trigonal Ir2Pt (P-3m1), Ag atom occupying a Pt lattice site, 1 in every 9 substituted
functional: r2SCAN meta-GGA
lattice constant a: 2.745 Å
lattice constant c: 6.714 Å
mean distance from the doped site to its 12 nearest neighbours: 2.766 Å
change in volume per atom: 0.273 %